Simulation summary

Calculations on bis(ethylcyclopentadienyl)ruthenium adsorbed on a full inhibitor layer of (3-aminopropyl)triethoxysilane (bound by APTES + H* → SiC7H18NO2* + C2H6O; 1.4 per nm²) on amorphous SiO2 surface with an OH density of 4.1 nm⁻² (in-plane cell area 1.45 nm²) with rev-vdW-DF2//r2SCAN+rVV10 (remark: not checked against measurements; one patch of a glass that a learned potential made; the slab has a lower form) yield a molecular adsorption energy (negative if bound) of -0.78 eV.
With rev-vdW-DF2//r2SCAN+rVV10, we obtain for trimethoxy(propyl)silane adsorbed on amorphous HfO2 surface with an OH density of 6.7 nm⁻² (in-plane cell area 1.19 nm²) (remark: not checked against measurements; one patch of a glass that a learned potential made) a molecular adsorption energy (negative if bound) of -1.20 eV.
Calculations on RuO4 adsorbed on a full inhibitor layer of HCOOH (bound by HCOOH → CHO2* + ½ H2; 6.7 per nm²) on bare Cu(111) surface (in-plane cell area 1.48 nm²) with optB88-vdW//r2SCAN+rVV10 (remark: not checked against measurements; the inhibitors move aside, over an unknown barrier) yield a molecular adsorption energy (negative if bound) of -1.10 eV.
Calculations on Mo(CO)6 adsorbed on a full inhibitor layer of CF3COOH (bound by CF3COOH → C2OF3* + O* + ½ H2; 3.4 per nm²) on bare W(110) surface (in-plane cell area 1.48 nm²) with r2SCAN+rVV10 (remark: not checked against measurements) yield a molecular adsorption energy (negative if bound) of -0.52 eV.